Formula; Space group; System; Functional; Calculated Eg [eV]
La2CrAl3; P63/mmc; (10-10) surface, 4.9 Å film; r2SCAN; 0.00